First-principles data

According to PBEsol ΔSCF on r²SCAN+rVV10 geometries, a surface Ru atom (bonded to 6 Al and 4 Ru, and to N and Hf of the adsorbate; 0.2 Å above the adsorbate-free surface's top heavy atom) beside intact adsorbed HfCp(NMe2)3 on clean (110)-oriented RuAl surface (coverage 1.00 per nm²) (remark: its lab check passed, but had no case like this; partly dissociated, with a bond stretched by over 18%; its calibration, in a metal, may not carry over; at best metastable, as a reacted form is lower) has a Ru 3d5/2 core-level binding energy relative to E_F (calibrated against one experimental peak) of 278.96 eV. At the RPBE ΔSCF on r²SCAN+rVV10 geometries level, a surface Ru atom (bonded to 2 H and 9 Ru, and to O of the adsorbate; 0.1 Å above the adsorbate-free surface's top heavy atom; one of 3 alike) beside reacted O3 (split into H2O2 (with H2 from the slab, on Ru) and O (on Ru)) on Ru(0001) with one fcc-bound H atom per top-layer Ru atom (coverage 0.99 per nm²) (remark: other products may be lower) shows a Ru 3d5/2 core-level binding energy relative to E_F (calibrated against one experimental peak) of 280.03 eV and a Ru 3d5/2 CLS relative to the substrate component of 0.04 eV.